Crystal; Space group; System; Method; Result
Ni3Cu3Sn2; Pm; -; LDA (VWN); density of states within about 0.2 eV of the Fermi level 0.521 states/eV per atom
Ba2ZrVS6; P-3m1; +0.75% biaxial strain in the (11-20) plane; PBE; strain normal to the (11-20) plane -0.428 %